First-principles data

Q: What does r²SCAN give for Ca3V2O8 (C2/m)?
A: The calculated density is 3.46 g cm⁻³, the ΔE vs. competing phases is 0 meV atom⁻¹ and the cohesive energy is 6.02 eV per atom.
In experiments on Ca3V2O8 (II, trigonal, R3c), the density is 3.177 g/cm³ (X-ray).